{"formula": "Au₂O₃ (gold oxide)", "sg": "Fdd2", "case": "Heᵢ defect", "xc": "DFT (r2SCAN)", "change in the cell's net magnetic moment due to a single helium interstitial [μ_B]": 0.00}
{"formula": "rock-salt YAs", "sg": "Fm-3m", "case": "interstitial He", "xc": "DFT (r2SCAN)", "change in the cell's net magnetic moment due to a single helium interstitial [μ_B]": 0.00}
{"formula": "Ta-Pd compound TaPd₈", "sg": "I4/mmm", "case": "Heᵢ defect", "xc": "DFT (r2SCAN)", "change in the cell's net magnetic moment due to a single helium interstitial [μ_B]": 0.00}
{"formula": "Sc5HfC4", "sg": "C2/m", "case": "interstitial He", "xc": "DFT (r2SCAN)", "change in the cell's net magnetic moment due to a single helium interstitial [μ_B]": -2.18}